Computed values

A Zn atom (neighbours O at 1.89, 1.91 and 2.05 Å; H at 1.82 Å; nearest metal Zn at 3.17 Å; 1.82 Å from the defect) at an O vacancy with one H 2.7 Å away (charge 0; as H on metal; the missing O was bonded to 1 In, 1 Ga and 1 Zn; the metals nearest to the vacant site are In at 2.0 Å, Zn at 2.1 Å, Zn at 2.3 Å, Zn at 3.1 Å and In at 3.2 Å) in amorphous InGaZnO4 was studied in HSE06 on r²SCAN geometries (remark: not checked against measurements; a learned potential made the glass; the structure isn't a minimum in HSE06; it may ionize in a larger cell; the isotropic part lacks core polarization; this form is never the stable one in HSE06), where its a_iso(⁶⁷Zn) equals 11.2 MHz, its smallest-magnitude ⁶⁷Zn A-tensor principal component equals 8.8 MHz, its intermediate-magnitude principal value of the ⁶⁷Zn hyperfine tensor equals 9.5 MHz and its ⁶⁷Zn hyperfine coupling Azz (largest-magnitude principal value) equals 15.4 MHz.

Within LAK on r²SCAN geometries, a Zn atom (neighbours O at 1.92, 2.02 and 2.19 Å; nearest metal Zn at 2.78 Å; 2.73 Å from the defect) with the most spin in its sphere at an O vacancy holding one H (charge 0; as H on metal; the missing O was bonded to 1 Ga and 3 Zn; nearest metals Zn at 1.7 Å, Zn at 2.0 Å, Ga at 2.2 Å, Zn at 2.7 Å and Zn at 3.0 Å) in gallium zinc oxide (amorphous, 1 Ga per 1 Zn) (remark: not checked against measurements; a learned potential made the glass; it may ionize in a larger cell; the isotropic part lacks core polarization; this form is never the stable one in HSE06) is found to have an a_iso(⁶⁷Zn) of 388 MHz, a smallest-magnitude ⁶⁷Zn A-tensor principal component of 377 MHz, an intermediate-magnitude principal value of the ⁶⁷Zn hyperfine tensor of 380 MHz and a ⁶⁷Zn hyperfine coupling Azz (largest-magnitude principal value) of 408 MHz.